Computed values

B1 magnesium monoxide, K at the Mg position (K_Mg), in the growth that favours it most, with chemical potentials relative to the elements of -1.26 eV for K and -4.85 eV for Mg by r²SCAN with HSE06 band edges (remark: not checked against measurements) => formation energy with Fermi level at valence band top (charge -1) 5.38 eV, formation energy with Fermi level in mid gap 2.11 eV
cristobalite-like germanium(IV) selenide [#122], Hf at the Ge position (Hf_Ge), in the growth that favours it most, with chemical potentials relative to the elements of -3.79 eV for Hf and -0.06 eV for Ge by r²SCAN+rVV10 with HSE06 band edges (remark: the defect may not keep this charge in a larger cell; not checked against measurements) => formation energy with Fermi level at valence band top (charge -3) 7.92 eV
rhombohedral lithium metaniobate [#161], N at the O position (N_O), in the growth that favours it most, with chemical potentials relative to the elements of -1.03 eV for N and -3.54 eV for O by r²SCAN with HSE06 band edges (remark: not checked against measurements) => formation energy with Fermi level at valence band top (charge +4) -6.19 eV, formation energy with Fermi level at valence band top (charge +3) -3.87 eV, formation energy with Fermi level at valence band top (charge +2) -1.75 eV, formation energy with Fermi level at valence band top (charge +1) 0.87 eV, formation energy with Fermi level at valence band top (charge 0) 2.88 eV, formation energy with Fermi level at valence band top (charge -1) 4.90 eV
tetragonal barium titanium oxide [#99], Ni at the Ti position (Ni_Ti), in the growth that favours it most, with chemical potentials relative to the elements of -1 eV for Ni and -8.26 eV for Ti by r²SCAN with HSE06 band edges (remark: the perfect host is probably unstable at 0 K; not checked against measurements) => formation energy with Fermi level at valence band top (charge 0) 1.51 eV, formation energy with Fermi level at valence band top (charge -1) 2.51 eV, formation energy with Fermi level at valence band top (charge -2) 3.47 eV, formation energy with Fermi level in mid gap 0.16 eV
IGZO (ZnInGaO4) [#160], Ba at the Zn position (Ba_Zn), in the growth that favours it most, with chemical potentials relative to the elements of -5.24 eV for Ba and -2.18 eV for Zn by r²SCAN with HSE06 band edges + a polaron self-interaction correction (remark: not checked against measurements) => formation energy with Fermi level at valence band top (charge +1) 2.13 eV
zinc-blende gallium monoarsenide, Al at the Ga position (Al_Ga), in the growth that favours it most, with chemical potentials relative to the elements of -0.34 eV for Al and 0 eV for Ga by r²SCAN with HSE06 band edges (remark: not checked against measurements) => formation energy with Fermi level at valence band top (charge 0) 0.03 eV, formation energy with Fermi level in mid gap 0.03 eV
BN [F-43m], S on N's site, in the growth that favours it most, with chemical potentials relative to the elements of -0.71 eV for S and -2.38 eV for N by r²SCAN with HSE06 band edges + a hydrogenic model with r²SCAN's band mass (remark: not converged with the cell's size; not checked against measurements) => formation energy with Fermi level at valence band top (charge 0) 7.12 eV
sinoite (disilicon dinitride oxide), Ru in an interstitial position (Ru_i), with the pure elements as reservoirs by HSE (remark: a lower state may be missing; a hybrid suits this metal reservoir poorly; not checked against measurements) => formation energy with Fermi level at valence band top (charge -2) 13.53 eV, formation energy with Fermi level at valence band top (charge -3) 20.03 eV
In3AlAs4 [P-43m], Si on Al's site, an ordered alloy, in the growth that favours it most, with chemical potentials relative to the elements of -0.14 eV for Si and -1.13 eV for Al by r²SCAN+rVV10 with HSE06 band edges (remark: not checked against measurements) => formation energy with Fermi level at valence band top (charge +1) -0.39 eV, formation energy with Fermi level in mid gap 0.13 eV
rhombohedral germanium(II) telluride, Rh at the Ge position (Rh_Ge), in the growth that favours it most, with chemical potentials relative to the elements of -1.58 eV for Rh and -0.08 eV for Ge by r²SCAN+rVV10 with HSE06 band edges (remark: not checked against measurements) => formation energy with Fermi level at valence band top (charge -2) 2.51 eV, formation energy with Fermi level at valence band top (charge -3) 2.69 eV
wurtzite gallium mononitride, Pd at the Ga position (Pd_Ga), with the pure elements as reservoirs by HSE (remark: a hybrid suits this metal reservoir poorly; not checked against measurements) => formation energy with Fermi level at valence band top (charge -2) 10.24 eV
ZB indium monoarsenide, Al at the In position (Al_In), in the growth that favours it most, with chemical potentials relative to the elements of -0.49 eV for Al and 0 eV for In by r²SCAN+rVV10 with HSE06 band edges (remark: not checked against measurements) => formation energy with Fermi level at valence band top (charge 0) 0.09 eV, formation energy with Fermi level in mid gap 0.09 eV